Within LAK on r2SCAN geometries, an O atom (neighbours Ga at 1.82 Å (which has 4 O), Ga at 1.85 Å (3 O), Zn at 2.03 Å (5 O); 3.08 Å from the defect) at an O vacancy (charge +1; the missing O was bonded to 1 In, 1 Ga and 1 Zn; nearest metals Ga at 1.9 Å, In at 2.1 Å, Zn at 2.2 Å, Ga at 3.6 Å and Ga at 3.7 Å) in a-InGaZnO4 (cooling rate 3 K/ps) (remark: not checked against measurements; a learned potential made the glass; this form is never the stable one in HSE06) is found to have an isotropic ¹⁷O hyperfine coupling of -48.8 MHz, a principal ¹⁷O hyperfine value (smallest in size) of -39.1 MHz, a principal ¹⁷O hyperfine value (middle in size) of -39.3 MHz and a principal ¹⁷O hyperfine value (largest in size) of -68.1 MHz.